DFT results

[r2SCAN] ThCr2Si2-type LaCo2Si2, neutral Vac_Si defect, 25-atom host supercell: mean outward relaxation of the nearest neighbours around the defect = 0.084 Å, maximum atomic displacement in the host lattice = 0.128 Å
[PET-OMat-S (machine-learned potential)] MnFeNi2 (Pmmm) (remark: not the ground state; doubtful: it relaxed to a cell whose proportions differ from the given one's by over 8%): bulk modulus = 129 GPa
[HSE06] KVS2O8 (R-3), neutral S_i defect, 36-atom host supercell (remark: doubtful): calculated widest band gap in the vicinity of the Fermi level = 1.790 eV
[SOGGA] CuAl2Se4 (I-42m), (1 0 1) surface plane, thickness t = 4.8 Å: average DOS within approximately ±0.2 eV of the Fermi level = 0.901 states/eV per atom
[PET-OMat-S (machine-learned potential)] CaLa2P (R-3m): lowest zone-center optical phonon frequency (negative if imaginary) = 51.64 cm-1
[r2SCAN] SrCuNiF6 (C2): length of lattice vector a = 5.402 Å, cell parameter along the b axis = 8.859 Å, c-axis lattice parameter = 5.251 Å
[PET-OMAD-S (machine-learned potential)] LiBaSr3B3N6 (R-3m): Debye temperature from elastic constants = 469.2 K
[SevenNet-l3i5 (machine-learned potential)] Ta2NbIr (P4_2/mmc), neutral Vac_Ta defect, 32-atom supercell, referenced to the pure elements: energy of formation = 1.80 eV
[HSE03] LaCr2P2 (I4/mmm), (1 0 1) surface plane, thickness t = 10.7 Å: calculated VBM–CBM gap = 0.00 eV
[PBEsol] LaAl2Si2 (I4/mmm): average DOS within approximately ±0.4 eV of the Fermi level = 0.526 states/eV per atom
[PBEsol] ScSnTe (P4/nmm), (0 0 1) surface plane, thickness t = 8.8 Å: surface energy σ = 0.53 J m⁻²
[LDA] PdCu2Al (F-43m): average DOS within approximately ±0.2 eV of the Fermi level = 0.322 states/eV per atom, mean Fermi speed = 10.55 10⁵ m/s
[r2SCAN+rVV10] AuCuSeS3 (P21/m), (001) surface, 7.6 Å film: calculated VBM–CBM gap = 0.64 eV
[LDA] Ir2Co4Pt (Imm2), (1 0 0) surface plane, thickness t = 5.2 Å: magnetization M = 1.02 μB/atom
[r2SCAN] Ti5NbNi6Ag3 (Cm), two solute atoms near each other (remark: doubtful: it includes the strain energy of another functional's geometry): pair binding energy (negative = bound) = 0.025 eV
[HSE06] MgLi2SiSTe3 (Cm): calculated VBM–CBM gap = 2.15 eV
[HSE12s] YIr2O6 (P-31m), (11-20) surface, 5.2 Å film (remark: not the ground state): calculated VBM–CBM gap = 0.76 eV
[OFR2] PtBi2 (P-3m1), Sb_Bi defect, dopant: Sb, 8.33%: average DOS within approximately ±0.4 eV of the Fermi level = 0.561 states/eV per atom
[PBEsol] Y2FeGa6 (Fm-3m), (111) surface, 4.9 Å film: magnetization M = 0.22 μB/atom
[HSE06] Nb3Mo2CrC2N4 (Cm): average DOS within approximately ±0.4 eV of the Fermi level = 0.232 states/eV per atom
[r2SCAN] BaMnWO6 (P312), neutral Vac_O defect, 27-atom supercell, referenced to the pure elements: energy of formation = 3.01 eV
[PBEsol] Al2In2BN2As3 (Pm): ρ = 5.194 g/cm^3, average nearest-neighbour interatomic distance = 2.065 Å, length of lattice vector a = 6.283 Å, cell parameter along the b axis = 3.574 Å, c-axis lattice parameter = 15.69 Å, conventional unit cell angle β = 96.89 degrees
[PBEsol] CuWO3F2 (P2_1/m), Fe_Cu defect, 1 out of 4: calculated widest band gap in the vicinity of the Fermi level = 0.811 eV, calculated HOMO-LUMO energy gap ΔEHL = 0.000 eV
[PBEsol] Ta4Ga2N (Pbam), (100) surface, 10.8 Å film: average DOS within approximately ±0.2 eV of the Fermi level = 0.640 states/eV per atom